First-principles data

With r2SCAN+rVV10, we obtain for Zr3BiTe [No. 11] an unscreened Drude plasma energy of 2.57 eV, a smallest principal Drude plasma energy ħω_p of 2.39 eV, a lowest plasmon energy of 17.17 eV, a solar energy absorption of an opaque layer of 49 %, a luminous transmittance T_lum for a 10 nm thin film of 30 % and a spectral width of the hyperbolic regime of 0.00 eV.